First-principles data

1. [GeCl$_{3}$(OH)$_{3}$]²⁻ anion in water, octahedral, singlet: B3LYP-D4/C-PCM with 12 explicit outer waters mean bond length from Ge to Cl 2.440 Å, mean bond length from Ge to hydroxide 1.859 Å, number of hydrogen bonds donated to the outer waters 2, number of hydrogen bonds accepted from the outer waters 9
2. CH$_{3}$-terminated amorphous SiO$_{2}$ (4.1 Si-CH$_{3}$ nm⁻²), O atom (in a molecule with no bond to the surface; bonded to C; one of 6 alike) of intact adsorbed dicobalt hexacarbonyl tert-butylacetylene, coverage 0.69 per nm²: r2SCAN ΔSCF on r2SCAN+rVV10 geometries (remark: not checked against measurements; one small patch, and a learned potential made the glass) core-level O 1s binding-energy shift (relative to O bonded to C in gaseous CCTBA) -1.05 eV, initial-state part of the O 1s shift (relative to O bonded to C in gaseous CCTBA) -0.44 eV, final-state (screening) part of the O 1s shift (relative to O bonded to C in gaseous CCTBA) -0.61 eV
3. gaseous Si(iBu)F2⁺, singlet, cation of: difluoro(isobutyl)silicon: ωB97X-D3(BJ) Hirshfeld charge on the Si atom 0.75 e, Hirshfeld charge on the isobutyl ligand 0.49 e, Hirshfeld charge on each F atom -0.12 e
4. yttrium aluminum garnet (Y$_{3}$Al$_{5}$O$_{12}$), interstitial Cl: r2SCAN with HSE06 band edges + a polaron self-interaction correction (remark: a lower state may be missing; a charge may not be stable; the guest may have taken a host atom's site) zero phonon line (electron capture at charge 0) 3.19 eV, relaxation energy (electron capture at charge 0) 1.81 eV, mean phonon energy (electron capture at charge 0) 73 meV, lower bound on the Huang Rhys factor (electron capture at charge 0) 24.9, classical barrier to nonradiative capture (electron capture at charge 0) 0.26 eV, emission width at 300 K (electron capture at charge 0) 0.91 eV
5. gaseous CH3Br, name: bromomethane: B2GP-PLYP-D3(BJ)//ωB97X-D3(BJ) (remark: not checked against measurements) adiabatic electron affinity (the anion is in loosely held pieces) 0.51 eV, anion vertical detachment energy (the anion is in loosely held pieces) 3.38 eV
6. underdense amorphous InGaZnO$_{4}$ of density 5.24 g/cm³, In atom (bonded to 5 O; 2.72 Å from the defect) at an O vacancy holding two H (charge +2; as one H on metal and a hydroxyl; the missing O was bonded to 2 In and 2 Zn; nearest metals Zn at 1.9 Å, Zn at 2.0 Å, In at 2.3 Å, In at 2.7 Å and Ga at 3.5 Å): LAK on r2SCAN geometries (remark: such values missed their lab check, which had only other elements; a learned potential made the glass) quadrupole coupling C_Q of ¹¹⁵In 249 MHz
7. fluorinated anatase TiO2(101), with 10.3 F per nm², reaction TiCl3* + F* + SiCl4(g) → TiCl4* + SiFCl3(g) at a top Ti atom (originally bonded to 4 O and 2 F), 1.16 nm² cell: HSE06-D3(BJ)//r2SCAN+rVV10 (remark: not checked against measurements; a state may be metastable) reaction energy of the ligand's uptake -0.29 eV
8. sapphire (Al$_{2}$O$_{3}$), interstitial Fe: DD-RSH-CAM distance from the Fe atom to its nearest neighbour, O (charge +5) 1.82 Å, distance from the Fe atom to its nearest neighbour, O (charge +3) 1.93 Å, distance from the Fe atom to its nearest neighbour, O (charge +2) 1.99 Å, distance from the Fe atom to its nearest neighbour, O (charge +1) 2.05 Å, distance from the Fe atom to its nearest neighbour, O (charge -1) 2.07 Å, distance from the Fe atom to its nearest neighbour, O (charge -2) 2.12 Å